First-principles data

According to r2SCAN meta-GGA, CuBaGe [P6₃/mmc, no. 194] has a crystallographic density Dx of 5.83 g/cm3, a decomposition energy ΔEd (compound minus competing phases) of 70 meV/atom, an E_coh of 3.68 eV atom⁻¹ and a DOS at the Fermi level of 0.69 per eV per atom.
At the r²SCAN+rVV10 level, NbI2 [I4/mmm] shows a crystallographic density Dx of 4.61 g/cm3, a decomposition energy ΔEd (compound minus competing phases) of 77 meV/atom, an E_coh of 3.75 eV atom⁻¹ and a DOS at the Fermi level of 0.40 per eV per atom.
According to r2SCAN meta-GGA, Rb2Co3O2(SO4)2 [C2/m] has a crystallographic density Dx of 2.63 g/cm3 and an E_coh of 4.42 eV atom⁻¹.
According to r2SCAN meta-GGA, LiB [Pn3̄m, no. 224] has a crystallographic density Dx of 1.53 g/cm3, a decomposition energy ΔEd (compound minus competing phases) of 211 meV/atom and an E_coh of 3.91 eV atom⁻¹.